Task: estimate the DFT (r2SCAN) result for BInSb2 in R3m.
Answer: formation energy per atom 0.32 eV atom⁻¹

Task: estimate the hybrid DFT (HSE06) result for C2InPTi4 in P-6m2.
Answer: min. optical phonon freq. at Γ (imag. as negative) 82.92 cm^-1

Q: What does DFT-PBEsol give for aluminum selenide (Al2Se3) in R-3c (with the lattice vectors of Cr2Se3)?
A: The min. optical phonon freq. at Γ (imag. as negative) is 112.1 cm^-1.

Q: What does PET-OMat-S (machine-learned potential) give for PdZn3 in Cmcm?
A: The volume per atom is 14.6 Å^3/atom.

Q: What does MACE-MPA-0 (machine-learned potential) give for CuMg2Pt3 in P-3m1?
A: The stiffness matrix element C44 is 49.56 GPa, the Hill-averaged Poisson ratio is 0.351, the longitudinal wave velocity of the polycrystalline aggregate is 4.030 km s⁻¹, the polycrystalline transverse sound velocity is 1.932 km s⁻¹ and the Debye temperature from elastic constants is 259.6 K.

Task: estimate the DFT (r2SCAN) result for Al2B2La in P-3m1.
Answer: volume per atom 16.5 Å^3/atom

Task: estimate the vdW-DF3-opt2 result for ordered GaP0.25As0.25Sb0.5 in Pmm2 (remark: without LO-TO splitting).
Answer: highest Γ-point phonon frequency 314 cm^-1

Q: What does r²SCAN+SOC give for IrMo2 in I4/mmm?
A: The ρ_0λ within the basal plane is 8.509 10⁻¹⁶ Ω m² and the (ρλ)_c is 15.68 10⁻¹⁶ Ω m².